RuAl (space group Pm3̄m), shear plane (112), shear direction [111̄], remaining stresses zero
functional: r2SCAN meta-GGA
remark: run without spin, though a magnetic state lies lower at the highest stress; past the first instability in r2SCAN
lowest vibrational frequency of a small supercell strained 21% in shear (rigid translations removed, imaginary shown as negative): -1.93 THz
lowest vibrational frequency of a small supercell strained 24.5% in shear (rigid translations removed, imaginary shown as negative): -3.37 THz

WSi₂ (space group I4/mmm), C11b lattice, tensile axis [001], 4 GPa isotropic pressure maintained, all other σij relaxed, σ and ε taken from the pressurized state
functional: r2SCAN meta-GGA
remark: past the first instability in r2SCAN
lowest normal-mode frequency of a small supercell at tensile strain ε = 10% (centre-of-mass translations omitted, negative for an unstable mode): -1.09 THz
lowest normal-mode frequency of a small supercell at tensile strain ε = 15% (centre-of-mass translations omitted, negative for an unstable mode): -3.40 THz

TaN (space group P6̄m2), WC-type, (0001)[21̄1̄0] shear, other stress components relaxed
functional: r2SCAN meta-GGA
remark: past the first instability in r2SCAN
lowest vibrational frequency of a small supercell strained 17.5% in shear (rigid translations removed, imaginary shown as negative): 2.05 THz
lowest vibrational frequency of a small supercell strained 21% in shear (rigid translations removed, imaginary shown as negative): -3.75 THz
lowest vibrational frequency of a small supercell strained 24.5% in shear (rigid translations removed, imaginary shown as negative): -6.02 THz

Al (space group Fm3̄m), constant hydrostatic P = 4 GPa, tension ∥ [111], other σij relaxed, σ and ε referenced to the state under P alone
functional: r2SCAN meta-GGA
lowest normal-mode frequency of a small supercell at tensile strain ε = 12.5% (centre-of-mass translations omitted, negative for an unstable mode): 2.48 THz
lowest normal-mode frequency of a small supercell at tensile strain ε = 15% (centre-of-mass translations omitted, negative for an unstable mode): 1.62 THz